First-principles data

When a (11-20) slab of wurtzite gallium monophosphide (5.7 Å thick film) is calculated with PET-OMat-S+D3(BJ) (machine-learned potential), the surface energy σ is 1.0 J m-2. Measurements on GaP (zinc-blende, F-43m) find a surface energy of 1.9 J/m² ((110) face). When the (111) surface of Cs2TiCl6 [Fm-3m] (17.6 Å film) is calculated with GGA-PBE, the E_vac − E_CBM is 4.3 eV. We ran LAK on a (1 1 1) slab of diamond cubic elemental silicon (H-passivated thin film, t = 12.6 Å) and found that its E_vac − E_CBM is 3.5 eV. When a (1 1 0) slab of fcc gold (13.0 Å thick film) is calculated with GGA-PBEsol, the surface energy σ is 1.2 J m-2. In the lab, Au (fcc, Fm-3m) shows a mean surface energy of 1.4 J/m² (solid surface tension).